DFT results

We ran r2SCAN on Nb5Ge2Sb (I4/mcm) and found that its formation energy from the elements is -0.5 eV/atom.

When ZrMn6Si6 (P6/mmm) is calculated with r2SCAN, the formation energy from the elements is -0.4 eV/atom.

We ran r2SCAN on TaFeIrPt (Pmmm) and found that its formation energy from the elements is -0.5 eV/atom.

When Sc4Pd2CuAg (R-3m) is calculated with r2SCAN, the formation energy from the elements is -0.6 eV/atom.

When Ce3Os4Ge13 (P42mc) is calculated with r2SCAN, the formation energy from the elements is -0.3 eV/atom.

When Pd3CuZn4 (P4/mmm) is calculated with r2SCAN, the formation energy from the elements is -0.5 eV/atom.

When Ti2WIn (P4/mmm) is calculated with r2SCAN, the formation energy from the elements is -0.2 eV/atom.

We ran r²SCAN+rVV10 on Fr2KYbCl6 (Fm-3m) and found that its formation energy from the elements is -2.4 eV/atom.

When Y2NiP2 (P63/mmc) is calculated with r2SCAN, the formation energy from the elements is -1.5 eV/atom.

We ran r²SCAN+U+rVV10 on CsMnI2Cl (P4/mmm) and found that its formation energy from the elements is -1.5 eV/atom.

We ran r2SCAN on CuFeAlSe4 (P4122) and found that its formation energy from the elements is -0.5 eV/atom.

When C4H12Co2N2O8P2 (P-1) is calculated with r²SCAN+U+rVV10, the formation energy from the elements is -1.0 eV/atom.